Computed values

## monoclinic Al8Se5S3 (space group Pm), cadmium dopant on an aluminum site (site 7 of 8), 1/16 substitution
MACE-MPA-0 (machine-learned potential) results
remark: doubtful: it includes the strain energy of another functional's geometry
substitutional energy: 1.4 eV

## rhombohedral zirconium tungsten carbide (Zr2W2C3) (space group R3m), chlorine dopant on a carbon site (site 2 of 3), 1/12 substitution
r2SCAN meta-GGA results
substitutional energy: 1.7 eV

## trigonal Al2PAs (space group P3m1), indium dopant on an aluminum site (next to 3 As and 1 P), 1/18 substitution
rSCAN results
remark: doubtful: it includes the strain energy of another functional's geometry
substitutional energy: 0.8 eV

## rhombohedral HfWCGe (space group R3m), boron dopant on a carbon site, 1/7 substitution
GGA-PBEsol results
substitutional energy: 0.1 eV